Simulation summary

We ran LDA on a neutral missing La atom (v_La) (site 1 of 3) in La₇Bi₂SbN₂ [I4/mmm] (24 atoms per supercell, pure elements as reference) (remark: doubtful: it includes the strain energy of another functional's geometry) and found that its formation energy is 1.01 eV. We ran r2SCAN on a neutral Pd-on-Mg antisite defect (Pd_Mg) in Mg₃Y₃PdCuAl [P3] (27 atoms per supercell, pure elements as reference) and found that its formation energy is -0.76 eV. We ran LDA on a neutral missing H atom (v_H) (2-fold site) in KH₃Cu₂Se₂O₁₀ [C2/m] (36 atoms per supercell, pure elements as reference) (remark: doubtful: it includes the strain energy of another functional's geometry) and found that its formation energy is 2.26 eV. When a neutral native Ir interstitial (Irᵢ) in Ba₄Sr₅Ir [I4/mmm] (30 atoms per supercell, pure elements as reference) is calculated with PBEsol, the formation energy is -0.10 eV. When a neutral H interstitial (Hᵢ) in HgMnF₆ [R3̄] (32 atoms per supercell, pure elements as reference) is calculated with HSE06 (remark: doubtful: it includes the strain energy of another functional's geometry), the formation energy is -1.26 eV. We ran LDA on a neutral P vacancy in Ba2HgPSb [P-1] (30-atom cell, from the pure elements) (remark: doubtful: it includes the strain energy of another functional's geometry) and found that its formation energy is 1.63 eV. When a neutral Co-on-Ni antisite defect (Co_Ni) in Co₂Pt₃Ni [P3̄] (36 atoms per supercell, pure elements as reference) is calculated with r2SCAN (remark: doubtful: it includes the strain energy of another functional's geometry), the formation energy is -0.02 eV. When a neutral Mg-on-Cu antisite defect (Mg_Cu) in Mg₄IrCu [P4/mmm] (24 atoms per supercell, pure elements as reference) is calculated with PBEsol, the formation energy is 0.62 eV. We ran PET-MAD-S 1.6 (machine-learned potential) on a neutral C interstitial (Cᵢ) in AlB2-type niobium diboride (supercell size: 24 atoms, chemical potential limit: Nb-rich) and found that its formation energy is 5.76 eV. We ran PBEsol on a neutral missing Co atom (v_Co) in MgCoNi₂C [P4/mmm] (30 atoms per supercell, pure elements as reference) and found that its formation energy is 1.11 eV. We ran MACE-MPA-0+D3(BJ) (machine-learned potential) on a neutral native P interstitial (Pᵢ) in ordered Ga₀.₅Al₀.₅P₀.₆₂₅As₀.₃₇₅ [Pmm2] (32 atoms per supercell, pure elements as reference) and found that its formation energy is 2.55 eV. When a neutral Rh-on-Hf antisite defect (Rh_Hf) in Hf₃Rh₂In₃ [P31m] (48 atoms per supercell, pure elements as reference) is calculated with rev-vdW-DF2 (remark: doubtful: it includes the strain energy of another functional's geometry), the formation energy is 1.40 eV. When a neutral Hg vacancy (next to 1 Se and 3 Te) in Cd2Hg4Se3Te3 [Cm] (36-atom cell, from the pure elements) is calculated with PET-MAD-S 1.6 (machine-learned potential), the formation energy is 1.54 eV. When a neutral Al-on-Sb antisite defect (Al_Sb) (site 2 of 3) in Ga₆AlAsSb₆ [Imm2] (28 atoms per supercell, pure elements as reference) is calculated with LDA (remark: doubtful: it includes the strain energy of another functional's geometry), the formation energy is 1.49 eV. We ran HSE06 on a neutral missing S atom (v_S) (next to 2 La and 4 Tl) in LaTl₅S₄ [P1̄] (30 atoms per supercell, pure elements as reference) (remark: doubtful: it includes the strain energy of another functional's geometry) and found that its formation energy is 3.11 eV. When a neutral missing Sc atom (v_Sc) in La₂YSc [Cm] (36 atoms per supercell, pure elements as reference) is calculated with LDA (remark: doubtful: it includes the strain energy of another functional's geometry), the formation energy is 1.29 eV. We ran MS-B86bl on a neutral Mo-on-Ti antisite defect (Mo_Ti) in TiMo₂TaSi₄ [Pmm2] (32 atoms per supercell, pure elements as reference) (remark: doubtful: it includes the strain energy of another functional's geometry) and found that its formation energy is 1.02 eV. When a neutral missing Sc atom (v_Sc) (14-fold site) in Sc₃Rh₇P₄ [C2/m] (28 atoms per supercell, pure elements as reference) is calculated with vdW-DF-C09 (remark: doubtful: it includes the strain energy of another functional's geometry), the formation energy is 4.34 eV. When a neutral Cs vacancy (next to 6 H) in Cs5H4Br [C2/m] (30-atom cell, from the pure elements) is calculated with HSE06 (remark: doubtful: it includes the strain energy of another functional's geometry), the formation energy is 3.17 eV. We ran MACE-MPA-0 (machine-learned potential) on a neutral Cu-on-Mo antisite defect (Cu_Mo) (next to 9 Al and 3 Cu) in Mo₂CuAl₉ [P312] (36 atoms per supercell, pure elements as reference) and found that its formation energy is 1.02 eV. When a neutral missing Zn atom (v_Zn) (site 2 of 3) in ordered Mg₀.₁₂₅Zn₀.₈₇₅O [I4̄2m] (32 atoms per supercell, pure elements as reference) is calculated with r²SCAN+D3(BJ)-ATM, the formation energy is 6.13 eV. We ran r2SCAN on a neutral Os vacancy in Sr2TiOsO6 [Fm-3m] (40-atom cell, from the pure elements) (remark: doubtful) and found that its formation energy is 3.21 eV. We ran r²SCAN+SOC on a neutral Cu vacancy (next to 8 Al, 5 Cu and 1 Ni) in Ir2Ni3Cu3Al8 [P4mm] (32-atom cell, from the pure elements) and found that its formation energy is 0.60 eV. When a neutral As-on-Nb antisite defect (As_Nb) (site 3 of 5) in TaNb₅As₂P₄ [P1] (48 atoms per supercell, pure elements as reference) is calculated with MACE-MPA-0+D3(BJ) (machine-learned potential), the formation energy is 3.12 eV.